Computed values

Rh3Ni/Rh(111) at −1% strain; VASP (RPBE); normalized first moment of the d-projected DOS: -1.70 eV; E_exch with layer 2 (minimum): -0.13 eV; ORR overpotential: 1.25 V; HER overpotential: 0.22 V
Rh/Ir(111) at +1% strain; RPBE; normalized first moment of the d-projected DOS: -1.75 eV; E_exch with layer 2 (minimum): 0.11 eV; dissolution potential U_diss: 0.82 V
Ir/Rh/Pt(111) surface strained by +2%; our DFT code (PBE); normalized first moment of the d-projected DOS: -2.07 eV; E_exch with layer 2 (minimum): 0.02 eV; deviation of OH above the scaling line: 0.12 eV; ORR overpotential: 1.25 V
copper on rhodium on ruthenium (0001) at a temperature of 0 °C; RPBE; normalized first moment of the d-projected DOS: -2.05 eV; E_exch with layer 2 (minimum): 0.68 eV
Pd3Au-covered iridium (111) slab strained by +1%; RPBE; normalized first moment of the d-projected DOS: -2.17 eV; E_exch with layer 2 (minimum): 1.14 eV; deviation of OH above the scaling line: 0.09 eV